Calculated properties

Q: What does HSE06 give for tetragonal W3MoCr2 [P4/mmm]?
A: The calculated E_gap is 0.00 eV.

Task: estimate the PBEsol result for a neutral Sn vacancy (site 3 of 3) in SiSn [C2] (30-atom cell, Sn-rich).
Answer: ΔEf 1.90 eV

Task: estimate the PBEsol result for the (0001) surface of RhPt3Sb8 [R-3] (7.4 Å film).
Answer: DOS near EF (about ±0.2 eV) 0.609 states/eV per atom

Q: What does LDA give for a neutral Ta vacancy in HfTa2C2 [Immm] (35-atom cell)?
A: The DOS near EF (about ±0.4 eV) is 0.356 states/eV per atom.